Calculated properties

We ran r2SCAN+rVV10 on chalcopyrite In$_{0.5}$Al$_{0.5}$As and found that its net magnetic moment is 0.0 μB/atom. We ran r2SCAN on CsTlO2 in Pbca and found that its net magnetic moment is 0.0 μB/atom. When Cs$_2$AgVTe$_4$ in Fddd is calculated with PBE, the net magnetic moment is 0.0 μB/atom. We ran r2SCAN on Li$_2$Cu$_3$Al in P4/mmm and found that its net magnetic moment is 0.0 μB/atom. We ran r2SCAN on NaW$_2$O$_6$ in P$\bar{4}$m2 and found that its net magnetic moment is 0.1 μB/atom. When Ba$_2$MnFeO$_6$ in P$\bar{3}$m1 is calculated with r2SCAN+U, the net magnetic moment is 0.0 μB/atom. When CoCrO4 in Cmmm is calculated with r2SCAN+U, the net magnetic moment is 0.2 μB/atom. We ran r2SCAN on NaVH$_4$ in P4/nmm and found that its net magnetic moment is 0.0 μB/atom. We ran r2SCAN on CaC2 in Pa-3 and found that its net magnetic moment is 0.0 μB/atom. We ran r2SCAN on sodium lutetium fluoride in R$\bar{3}$m and found that its net magnetic moment is 0.0 μB/atom. When Sc$_3$MnSi$_6$ in Cmcm is calculated with PBE, the net magnetic moment is 0.0 μB/atom. When LaAg$_2$Sn in Fm$\bar{3}$m is calculated with PBE, the net magnetic moment is 0.0 μB/atom. We ran r2SCAN on Mo$_2$MnB$_4$ in Immm and found that its net magnetic moment is 0.0 μB/atom. We ran r2SCAN+rVV10 on Ni$_2$VO$_4$ in P2/m and found that its net magnetic moment is 0.7 μB/atom. We ran r2SCAN+rVV10 on Sr$_2$AlRuO$_6$ in Fm$\bar{3}$m and found that its net magnetic moment is 0.0 μB/atom. When TlW$_2$O$_6$ in Ima2 is calculated with r2SCAN, the net magnetic moment is 0.1 μB/atom. When K$_2$Au$_2$TeS in P$\bar{6}$2m is calculated with PBE, the net magnetic moment is 0.0 μB/atom. When Mn$_9$O$_8$F$_2$ in C2 is calculated with r2SCAN+U (remark: the magnetic order is undecided), the net magnetic moment is 0.0 μB/atom. When Ba$_2$VSeS$_4$ in C2/m is calculated with r2SCAN+rVV10, the net magnetic moment is 0.0 μB/atom. When BeMnAl$_2$O$_6$ in P$\bar{1}$ is calculated with r2SCAN+U, the net magnetic moment is 0.0 μB/atom. When Ca$_2$AuAs in R$\bar{3}$m is calculated with r2SCAN+rVV10, the net magnetic moment is 0.0 μB/atom. When Li$_2$FeCrO$_4$ in Pmm2 is calculated with r2SCAN+U, the net magnetic moment is 0.0 μB/atom. When HfNi$_2$Be$_2$ in I4/mmm is calculated with r2SCAN, the net magnetic moment is 0.0 μB/atom. We ran r2SCAN on Mn2NiPd in I4/mmm and found that its net magnetic moment is 0.0 μB/atom. We ran HSEsol on spinel magnesium thioaluminate and found that its net magnetic moment is 0.0 μB/atom. We ran r2SCAN on TiMnCo$_3$SnSb in R3m and found that its net magnetic moment is 0.7 μB/atom. We ran r2SCAN on K2HfZr3O9 in R3m and found that its net magnetic moment is 0.0 μB/atom. When YCo$_4$B$_4$ in P4$_2$/nmc is calculated with PBE, the net magnetic moment is 0.0 μB/atom. We ran r2SCAN on MnNiCuIn in F$\bar{4}$3m and found that its net magnetic moment is 1.1 μB/atom. We ran rev-vdW-DF2 on TlAuTe in Pmma and found that its net magnetic moment is 0.0 μB/atom. When LiThIrSn in F-43m is calculated with r2SCAN, the net magnetic moment is 0.0 μB/atom. When CsUF$_7$ in Pmmn is calculated with r2SCAN, the net magnetic moment is 0.0 μB/atom.